{"formula": "amorphous InGaZnO4", "case": "O atom (bonded to 1 In and 2 Ga; 3.37 Å from the defect) at interstitial H (charge -1; as a hydroxyl; nearest metals Zn at 2.2 Å, Ga at 2.2 Å, Ga at 2.6 Å, Zn at 2.8 Å and In at 3.1 Å)", "xc": "LAK on r2SCAN geometries", "remark": "such values missed their lab check; a learned potential made the glass; metals trap two of the electrons, and in HSE06 such forms are almost never as stable as charge +1; includes a lasting rearrangement of the glass", "¹⁷O C_Q [MHz]": 4.45}